Calculated properties

According to transition-state theory on HSE06-D3(BJ)//r²SCAN+rVV10, the reaction C3H9Si* + H2 → C3H10Si + H* at a full inhibitor layer of (dimethylamino)trimethylsilane (bound by SiMe3(NMe2) + H* → SiC3H9* + C2H7N; 0.7 per nm²) on methylated a-SiO<sub>2</sub> representing SiOCH, with surface densities of 2.8 nm⁻² for Si-CH<sub>3</sub> and 1.4 nm⁻² for OH (1.45 nm² supercell, gas pressure 10 Pa) (remark: r2SCAN+rVV10 missed its lab check on layers' densities and losses; one patch of a glass that a learned potential made; the slab may have a lower form) has a k<sub>B</sub> T² d ln k/dT for the reaction from the adsorbed state at 250 °C of 2.59 eV, a lg(k/s⁻¹) for the reaction starting from the adsorbed state, 250 °C of -16.1, a log10 of the rate constant of the reverse reaction in s⁻¹ at 250 °C of -4.0, an E<sub>a</sub>,des of the gaseous product at 250 °C (Arrhenius) of 0.46 eV, a log10 of the desorption rate constant of the gaseous product in s⁻¹ at 250 °C of 11.3 and a log10 of the reaction probability per surface collision at 250 °C of -27.8.
According to transition-state theory on r²SCAN+rVV10, the reaction N-H* + MoCl5 → N-MoCl4* + HCl at a full inhibitor layer of butylamine (bound by BuNH2 → C4H11N*; 1.7 per nm²), less one molecule per cell, on amorphous Si3N4 with 4.3 NH2 and 4.3 NH per nm² (1.16 nm² cell, gas at 10 Pa) (remark: not checked against measurements; an unconfirmed saddle; its edge-sharing tetrahedra may be unusually reactive; one patch of a glass that a learned potential made; the slab has a lower form; with estimated vibrations) has a k<sub>B</sub> T² d ln k/dT for the reaction from the adsorbed state at 400 °C of 0.42 eV, a log₁₀ of the Arrhenius prefactor for the surface reaction starting from the adsorbed state, in s⁻¹, at 400 °C of 13.2, a lg(k/s⁻¹) for the reaction starting from the adsorbed state, 400 °C of 10.1, a log10 of the rate constant of the reverse reaction in s⁻¹ at 400 °C of 10.0 and a log10 of the reaction probability per surface collision at 400 °C of 0.0.